Simulation summary

Compound & Space group & Case & Method & Remark & Result \\
\hline
ZnSc$_3$AsTe$_4$ & P1, #1 & - & r²SCAN & doubtful & hole mass (harmonic mean over directions) 2.339 m_e \\
Pt$_3$Au & Cmmm, #65 & - & LDA & - & volume 15.2 Å³/atom \\
YHf$_4$Co$_5$ & P4/mmm, #123 & - & r2SCAN+rVV10 & - & density of states within about 0.2 eV of the Fermi level 0.903 states/eV per atom \\
Mn2FePtNi2 & P4mm & - & GGA-PBEsol & - & lattice constant a 2.718 Å; lattice constant c 10.02 Å; density 10.73 g/cm³; mean distance to the nearest neighbour 2.512 Å \\
InGaAlSb$_3$ & P1, #1 & ordered, space group Cm & GGA-PBEsol & doubtful: the cells may differ in a second way, such as a distortion that only some of them made, so their differences needn't come from the stated change & density of states within about 0.4 eV of the Fermi level 0.466 states/eV per atom; energy relative to the I4mm order 0.743 meV/atom \\
MnO4 & P2/m & spins ferromagnetic & rev-vdW-DF2 & - & density of states within about 0.4 eV of the Fermi level 0.431 states/eV per atom; spin polarisation near the Fermi level 55.52 %; largest spin moment on one atom 2.083 μB \\
ZnInGeN$_3$ & Cc, #9 & - & PET-OMAD-S (machine-learned potential) & - & volume 12.6 Å³/atom \\
C$_4$Cl$_4$S$_3$ & P-1, #2 & pressurized to 1 GPa & EV93 & - & hole mass (harmonic mean over directions) 3.839 m_e \\
FePtPd$_3$Ni$_3$ & Pmm2, #25 & - & PBEsol+DMFT & - & largest lasting moment of a d shell in the paramagnet 2.885 μB; largest instantaneous moment of a d shell 3.017 μB \\
dinitrogen monoxide (N$_2$O) & Pnma, #62 & - & PET-OMAD-S+D3(BJ) (machine-learned potential) & - & volume 15.8 Å³/atom \\
ZrSnSi$_4$CGe$_5$ & R3, #146 & - & MACE-MPA-0 (machine-learned potential) & doubtful: it relaxed to a cell whose proportions differ from the given one's by over 8% & lowest optical phonon at the zone centre (negative if imaginary) 30.90 cm⁻¹ \\
B2NP & Pmma & - & r2SCAN+D3(BJ) & - & volume 12.3 Å³/atom \\
CdPb3SSe3 & Amm2 & Amm2 order & rMGGAC & - & onset of strong absorption (10 per μm) 2.123 eV; reflectance at 589 nm 39.04 %; refractive index at 589 nm 4.286; extinction coefficient at 589 nm 0.427; refractive index at 193 nm 1.071; extinction coefficient at 193 nm 1.644 \\
BaAs$_3$ & C2/m, #12 & - & AM05 & - & density of states within about 0.2 eV of the Fermi level 0.111 states/eV per atom \\
V$_3$Si$_4$Ge$_2$ & C2, #5 & - & GGA-PBEsol & - & volume 13.1 Å³/atom \\
MgCo$_2$ & Fd-3m, #227 & - & EAM (force field) & - & bulk modulus 130 GPa \\
UMn$_2$Ge$_2$ & I4/mmm, #139 & +3.6% biaxial strain in (001), no Poisson relaxation & HISS & doubtful & energy relative to the unstrained cell 25.75 meV/atom; mean in-plane stress, positive in tension 5.396 GPa \\
La4SnPTe2 & P2/m & - & MACE-MPA-0 (machine-learned potential) & - & energy of formation -1.44 eV/atom \\
K$_2$CaBr$_4$ & I4/mmm, #139 & - & PET-MAD-S 1.6+D3(BJ) (machine-learned potential) & - & volume 36.7 Å³/atom \\
Sc2AgZn & Pmma & +1.5% biaxial strain in the (001) plane & GGA-PBEsol & - & theoretical band gap 0.00 eV \\
Ir$_3$Cu$_7$ & Cm, #8 & - & vdW-DF-C09 & - & density of states within about 0.2 eV of the Fermi level 0.703 states/eV per atom \\
MgLaIrGe$_2$ & I-4m2, #119 & uniaxial strain ε = +1.2% along [001] & HSEsol & - & theoretical band gap 0.00 eV \\
Pb$_4$CdS$_4$Se & R3m, #160 & - & LDA & doubtful: it includes the strain energy of another functional's geometry & energy of formation -0.70 eV/atom \\
CaBi$_2$S$_4$ & R-3m, #166 & - & vdW-DF-cx & doubtful: it includes the strain energy of another functional's geometry & energy of formation -0.99 eV/atom \\